Simulation summary

## a-SiO₂ slab with 4.1 surface OH per nm², MoCl5 adsorbed on a full inhibitor layer of bis(dimethylamino)dimethylsilane (bound by SiMe2(NMe2)2 + H* → SiC4H12N* + C2H7N; 2.1 per nm²), 1.45 nm² supercell
HSE06-D3(BJ)//r²SCAN+rVV10 results
remark: not checked against measurements; one patch of a glass that a learned potential made; the slab has a lower form
adsorption energy of the intact molecule, negative when bound: -0.94 eV